DFT results

compound & space group & method & remark & result & experiment \\
\hline
La$_{3}$NiInS$_{7}$ & P6$_{3}$ & r2SCAN & the magnetic order is undecided & maximum local magnetic moment 1.42 μ_B; μ_0M_s 0.08 T; energy change from FM to the most stable non-FM ordering 0.0 meV per magnetic atom & - \\
Ni$_{9}$Ge & Pmmm & r2SCAN & the magnetic order is undecided & maximum local magnetic moment 0.84 μ_B; μ_0M_s 0.60 T; magnitude of the spin polarisation P at the Fermi energy 69 % & - \\
Co$_{3}$MnSe$_{4}$ & P$\bar{4}$2m & r2SCAN+rVV10 & - & maximum local magnetic moment 3.39 μ_B; μ_0M_s 0.00 T; magnitude of the spin polarisation P at the Fermi energy 0.00 % & - \\
LaNiMn$_{2}$N$_{3}$ & Immm & r2SCAN & - & maximum local magnetic moment 3.11 μ_B; μ_0M_s 0.00 T; magnitude of the spin polarisation P at the Fermi energy 0.00 %; energy change from FM to the most stable non-FM ordering -131 meV per magnetic atom & - \\
V$_{4}$CoC$_{4}$ & I4/mmm & r2SCAN & - & maximum local magnetic moment 1.27 μ_B; μ_0M_s 0.19 T; magnitude of the spin polarisation P at the Fermi energy 10 %; energy change from FM to the most stable non-FM ordering 10.7 meV per magnetic atom & - \\
LaTa$_{4}$O$_{12}$ & Im$\bar{3}$m & r2SCAN & the magnetic order is undecided & maximum local magnetic moment 0.09 μ_B; μ_0M_s 0.05 T; magnitude of the spin polarisation P at the Fermi energy 74 %; energy change from FM to the most stable non-FM ordering 3 meV per magnetic atom & - \\
Fe$_{3}$AlO$_{6}$ & Ia$\bar{3}$ & r2SCAN+U & - & maximum local magnetic moment 3.96 μ_B; μ_0M_s 0.00 T; energy change from FM to the most stable non-FM ordering -73 meV per magnetic atom & - \\
Cu$_{3}$Mg$_{2}$GaO$_{8}$ & P4$_{3}$32 & r2SCAN & - & maximum local magnetic moment 1.04 μ_B; μ_0M_s 0.00 T; energy change from FM to the most stable non-FM ordering -2 meV per magnetic atom & - \\
ScFe2Si2 & I4/mmm & r2SCAN & - & maximum local magnetic moment 2.50 μ_B; μ_0M_s 0.79 T; magnitude of the spin polarisation P at the Fermi energy 7 %; energy change from FM to the most stable non-FM ordering 22.7 meV per magnetic atom & - \\
FeCoB & Fmmm & PBEsol & - & maximum local magnetic moment 1.74 μ_B; μ_0M_s 1.25 T; magnitude of the spin polarisation P at the Fermi energy 16 %; energy change from FM to the most stable non-FM ordering 54 meV per magnetic atom & - \\
Ca$_{2}$Os$_{2}$O$_{7}$ & P3$_{1}$21 & r2SCAN & - & maximum local magnetic moment 1.17 μ_B; μ_0M_s 0.00 T & - \\
Mn$_{2}$OF$_{2}$ & C2/c & r2SCAN+U & - & maximum local magnetic moment 4.09 μ_B; μ_0M_s 0.00 T; energy change from FM to the most stable non-FM ordering -60 meV per magnetic atom & - \\
Ta2Cr3Pd7 & P-3m1 & r2SCAN & - & maximum local magnetic moment 3.33 μ_B; μ_0M_s 0.00 T; magnitude of the spin polarisation P at the Fermi energy 0.00 %; energy change from FM to the most stable non-FM ordering -208 meV per magnetic atom & - \\
Sc3MnC4 & No. 71 & r2SCAN & - & maximum local magnetic moment 2.56 μ_B; μ_0M_s 0.00 T; magnitude of the spin polarisation P at the Fermi energy 0.00 %; energy change from FM to the most stable non-FM ordering -43 meV per magnetic atom & - \\
NbMnBe2 & R-3m & r2SCAN & - & maximum local magnetic moment 3.04 μ_B; μ_0M_s 0.00 T; magnitude of the spin polarisation P at the Fermi energy 0.00 % & - \\
Gd$_{2}$W$_{2}$O$_{9}$ & P2$_{1}$/c & r2SCAN & the magnetic order is undecided & maximum local magnetic moment 6.87 μ_B; μ_0M_s 0.00 T; energy change from FM to the most stable non-FM ordering -1 meV per magnetic atom & - \\
LaCuRe$_{2}$O$_{6}$ & R32 & HSE06 & - & maximum local magnetic moment 1.29 μ_B; μ_0M_s 0.00 T; energy change from FM to the most stable non-FM ordering -358 meV per magnetic atom & - \\
V$_{7}$Mn$_{5}$C$_{4}$ & P4/mmm & r2SCAN & - & maximum local magnetic moment 2.63 μ_B & - \\
Li5Mn7O16 & Pnnm & r2SCAN+U & - & maximum local magnetic moment 3.36 μ_B; μ_0M_s 0.94 T; energy change from FM to the most stable non-FM ordering 1 meV per magnetic atom & - \\
CaCoCrWSe6 & P1 & r2SCAN & the magnetic order is undecided & maximum local magnetic moment 2.98 μ_B; μ_0M_s 0.02 T; magnitude of the spin polarisation P at the Fermi energy 3 %; energy change from FM to the most stable non-FM ordering -16 meV per magnetic atom & - \\
β-chromium orthophosphate & - & r2SCAN+U & - & maximum local magnetic moment 2.41 μ_B; μ_0M_s 0.00 T; energy change from FM to the most stable non-FM ordering -7 meV per magnetic atom & ordered moment = 2.5 μB (β, CrVO4 type, for Cr, neutron diffraction) \\
Mn$_{2}$AsTe & I4/mmm & r2SCAN & - & maximum local magnetic moment 4.01 μ_B; μ_0M_s 0.00 T; energy change from FM to the most stable non-FM ordering -335.3 meV per magnetic atom & - \\
GdNbSiN$_{4}$ & Cc & r2SCAN+rVV10 & - & maximum local magnetic moment 6.89 μ_B; μ_0M_s 0.00 T; energy change from FM to the most stable non-FM ordering -1 meV per magnetic atom & - \\
V$_{5}$Mn$_{2}$Zn$_{3}$ & Pmma & r2SCAN & the magnetic order is undecided & maximum local magnetic moment 3.10 μ_B; μ_0M_s 0.08 T; magnitude of the spin polarisation P at the Fermi energy 2 % & - \\